Computed values

Cd_{Ga} in Rh7Ga [Fm-3m] (on 1 of 4 sublattice sites) was studied in HSE06, where its substitutional energy equals 1.92 eV.
Within PET-MAD-S 1.6 (machine-learned potential), Hf_{Nb} in TaNbMoP3 [Amm2] (on 1 of 5 sublattice sites) is found to have a substitutional energy of -0.46 eV.
Ag substituting for Al (site 4 of 4) in Mo3Al8 [C2/m] (1 in 24) was studied in PBEsol, where its substitutional energy equals 1.86 eV.
Within optB88-vdW, Ru_{Ti} in gamma titanium aluminide (on 1 of 16 sublattice sites) (remark: doubtful: it includes the strain energy of another functional's geometry) is found to have a substitutional energy of 0.07 eV.
P_{S} (site 5 of 7) in TaW3S7Se [Pm] (on 1 of 28 sublattice sites) was studied in r2SCAN+D3(BJ), where its substitutional energy equals 2.11 eV.
Within MACE-MPA-0 (machine-learned potential), Hf substituting for Zr in ZrNi2Si2 [P4/nmm] (1 in 8) is found to have a substitutional energy of 0.32 eV.
Fe_{Cu} in NbPd6Cu [P4/mmm] (on 1 of 4 sublattice sites) was studied in SevenNet-l3i5 (machine-learned potential), where its substitutional energy equals 0.25 eV.
Sn_{Sb} (site 4 of 6) in a sheet of Sb2SSeTe (on 1 of 18 sublattice sites) was studied in optB86b-vdW (remark: doubtful: it includes the strain energy of another functional's geometry), where its substitutional energy equals 0.34 eV.